Computed values

When gamma-lithium tetrathiophosphate is calculated with G0W0 with the Bethe-Salpeter equation (from r²SCAN), the calculated optical band gap (G0W0-BSE) is 4.15 eV, the lowest zero-momentum exciton energy EX (G0W0/BSE) is 4.15 eV and the calculated exciton binding energy Eb accounted for in the optical band gap is 0.81 eV.